DFT results

Q: What does r2SCAN give for an In atom (neighbours O at 2.10, 2.17, 2.21, 2.30 and 2.57 Å; nearest metal Zn at 3.05 Å; 1.95 Å from the defect) with the most spin in its sphere at an O vacancy holding one H (charge 0; as H on metal; the missing O was bonded to 2 In and 1 Zn; nearest metals In at 2.0 Å, In at 2.0 Å, Zn at 2.2 Å, Ga at 2.9 Å and Ga at 3.0 Å) in amorphous InGaZnO4 (remark: a learned potential made the glass; it may ionize in a larger cell; this form is never the stable one in HSE06)?
A: The Ns↑ − Ns↓ in the atom's PAW sphere is 0.082 electrons, the p spin population ρp inside the atom's PAW sphere is 0.054 electrons and the d-projected spin population within the atomic PAW sphere is 0.010 electrons.